First-principles data

Q: What does HSE06@PBE give for AlB3N4 (space group Pm) (+1% uniaxial strain along [100])?
A: The calculated E<sub>g</sub> (direct) is 5.001 eV.

Q: What does DFT-PBEsol give for GaInZn<sub>3</sub>O<sub>6</sub> (space group No. 160) (+3.6% uniaxial strain along [1-100])?
A: The calculated E<sub>g</sub> (direct) is 0.926 eV.